First-principles data

r²SCAN+D3(BJ) predicts that HfSnPtS$_{6}$ [P3m1] has a lowest zone-centre optic mode frequency (negative when imaginary) of 22.23 1/cm. r2SCAN predicts that Ca$_{6}$SnO$_{8}$ [Fm$\bar{3}$m] (under an applied pressure of 1.5 GPa) has a lowest zone-centre optic mode frequency (negative when imaginary) of 133.0 1/cm, a directionally averaged lattice thermal conductivity κ$_{L}$ at 300 K of 10.50 W/mK and a κ$_{l}$,avg (300 K, no isotope scattering) of 10.67 W/mK. PBEsol gives ordered Hf$_{0.5}$Zr$_{0.5}$GeO$_{4}$ [I$\bar{4}$m2] (ε$_{biax}$ = +0.8% in the (100) plane) a lowest zone-centre optic mode frequency (negative when imaginary) of 112.0 1/cm, a directionally averaged lattice thermal conductivity κ$_{L}$ at 300 K of 10.39 W/mK, a κ$_{ph}$(300 K) perpendicular to the c axis of 9.804 W/mK, a κ$_{L}$ along the c axis at 300 K of 11.55 W/mK and a κ$_{l}$,avg (300 K, no isotope scattering) of 10.47 W/mK. rVV10 gives ordered TiSSe$_{0.5}$Te$_{0.5}$ [P3m1] (in the unit cell of Zr$_{2}$S$_{2}$SeTe) a lowest zone-centre optic mode frequency (negative when imaginary) of -111.0 1/cm. r²SCAN+rVV10 gives HgGeS [P3m1] (+2.4% biaxial strain in (0001), no Poisson relaxation) a lowest zone-centre optic mode frequency (negative when imaginary) of 23.13 1/cm. LDA+U gives platinum dioxide [P$\bar{3}$m1] (in the unit cell of NiO$_{2}$) (remark: doubtful: it relaxed to a cell whose proportions differ from the given one's by over 8%) a lowest zone-centre optic mode frequency (negative when imaginary) of 607.6 1/cm. r²SCAN+D3(BJ) gives PdNb$_{2}$S$_{4}$Se$_{2}$ [C2/m] (uniaxially strained by -0.5% along [010]) a lowest zone-centre optic mode frequency (negative when imaginary) of 79.06 1/cm. r2SCAN predicts that LuTaSe4 [P2/c] (-3% uniaxial strain along [010]) has a lowest zone-centre optic mode frequency (negative when imaginary) of 52.98 1/cm. HSE06 gives stannite Cu$_{2}$CdSiTe$_{4}$ [I$\bar{4}$2m] (-3% axial strain along [100] at fixed cross-section) a lowest zone-centre optic mode frequency (negative when imaginary) of 41.74 1/cm. vdW-DF-cx gives 3R-tungsten disulfide [R3m] a lowest zone-centre optic mode frequency (negative when imaginary) of 295.1 1/cm. PBEsol gives Sc$_{2}$ZrN$_{3}$ [Immm] a lowest zone-centre optic mode frequency (negative when imaginary) of 217.6 1/cm. rVV10 gives VInSbF$_{6}$ [P3] (+2% biaxial strain in (0001), no Poisson relaxation) a lowest zone-centre optic mode frequency (negative when imaginary) of 74.87 1/cm. PET-OMAD-S (machine-learned potential) predicts that HfZrTiN$_{3}$ [P$\bar{3}$m1] has a lowest zone-centre optic mode frequency (negative when imaginary) of 74.33 1/cm. LDA predicts that AsCl2Br [P1] (at 4 GPa) has a lowest zone-centre optic mode frequency (negative when imaginary) of 77.95 1/cm. optB88-vdW gives niobium [Fddd] (under an applied pressure of 9 GPa) a lowest zone-centre optic mode frequency (negative when imaginary) of 20.66 1/cm. r2SCAN predicts that Al$_{3}$BN$_{2}$P$_{2}$ [P$\bar{4}$m2] (under an applied pressure of 4 GPa) has a lowest zone-centre optic mode frequency (negative when imaginary) of 180.4 1/cm, a directionally averaged lattice thermal conductivity κ$_{L}$ at 300 K of 114.2 W/mK, a κ$_{ph}$(300 K) perpendicular to the c axis of 131.0 W/mK, a κ$_{L}$ along the c axis at 300 K of 80.52 W/mK and a κ$_{l}$,avg (300 K, no isotope scattering) of 115.4 W/mK. PET-MAD-S 1.6+D3(BJ) (machine-learned potential) predicts that ordered In$_{0.8}$Al$_{0.2}$As$_{0.2}$P$_{0.8}$ [R3m] has a lowest zone-centre optic mode frequency (negative when imaginary) of 36.33 1/cm, a directionally averaged lattice thermal conductivity κ$_{L}$ at 300 K of 22.64 W/mK, a κ$_{ph}$(300 K) perpendicular to the c axis of 26.22 W/mK, a κ$_{L}$ along the c axis at 300 K of 15.48 W/mK and a κ$_{l}$,avg (300 K, no isotope scattering) of 22.70 W/mK. PBEsol gives BaAu2O4 [I41/a] a lowest zone-centre optic mode frequency (negative when imaginary) of 85.60 1/cm, an average ε$_{∞}$ of 6.314 and a mean long-wavelength refractive index of 2.513. HSEsol gives VCr$_{2}$ [Fd$\bar{3}$m] a lowest zone-centre optic mode frequency (negative when imaginary) of 220.3 1/cm. r2SCAN predicts that cadmium silicon phosphide [Pna2$_{1}$] (in the unit cell of ZnSiP$_{2}$) has a lowest zone-centre optic mode frequency (negative when imaginary) of 45.69 1/cm. r2SCAN predicts that MnCu2Ga [P4/mmm] (remark: not the ground state) has a lowest zone-centre optic mode frequency (negative when imaginary) of 146.9 1/cm. SevenNet-0 (machine-learned potential) gives Lu2BiAsO8 [C2] a lowest zone-centre optic mode frequency (negative when imaginary) of 62.73 1/cm. r²SCAN+D3(BJ) predicts that YVS$_{4}$ [P$\bar{1}$] (under an applied pressure of 2 GPa) has a lowest zone-centre optic mode frequency (negative when imaginary) of 85.46 1/cm. PBEsol predicts that ordered Mg$_{0.5}$Zn$_{0.5}$Se [I$\bar{4}$2d] has a lowest zone-centre optic mode frequency (negative when imaginary) of 67.83 1/cm, an average ε$_{∞}$ of 5.863, a directionally averaged lattice thermal conductivity κ$_{L}$ at 300 K of 11.12 W/mK, a κ$_{ph}$(300 K) perpendicular to the c axis of 10.89 W/mK, a κ$_{L}$ along the c axis at 300 K of 11.56 W/mK and a κ$_{l}$,avg (300 K, no isotope scattering) of 11.51 W/mK. SevenNet-0 (machine-learned potential) gives CoNi$_{2}$Ga$_{3}$ [P4/mmm] a lowest zone-centre optic mode frequency (negative when imaginary) of 91.03 1/cm. PBEsol gives K2GaInO4 [P2/m] a lowest zone-centre optic mode frequency (negative when imaginary) of 107.6 1/cm. SevenNet-l3i5 (machine-learned potential) predicts that CaNi2AgZn2 [P-3m1] (on the lattice of CaAu2AgZn2) has a lowest zone-centre optic mode frequency (negative when imaginary) of 42.87 1/cm. LDA gives RbCa2Cl5 [Immm] (+3.6% shear strain between [010] and [100]) a lowest zone-centre optic mode frequency (negative when imaginary) of 50.30 1/cm. r2SCAN predicts that ordered Ga$_{0.75}$Al$_{0.25}$As [R3m] has a lowest zone-centre optic mode frequency (negative when imaginary) of 52.92 1/cm, a directionally averaged lattice thermal conductivity κ$_{L}$ at 300 K of 34.92 W/mK, a κ$_{ph}$(300 K) perpendicular to the c axis of 38.58 W/mK and a κ$_{l}$,avg (300 K, no isotope scattering) of 35.58 W/mK. PBEsol gives Cd$_{2}$Mg$_{5}$Te$_{7}$ [R3m] a lowest zone-centre optic mode frequency (negative when imaginary) of 16.54 1/cm, an average ε$_{∞}$ of 6.378 and a mean long-wavelength refractive index of 2.526. r2SCAN predicts that NbMo$_{5}$ [Cmmm] has a lowest zone-centre optic mode frequency (negative when imaginary) of 163.0 1/cm. SevenNet-l3i5 (machine-learned potential) gives BaAgAuF6 [C2] (+2.25% shear strain between [001] and [010]) a lowest zone-centre optic mode frequency (negative when imaginary) of 45.46 1/cm.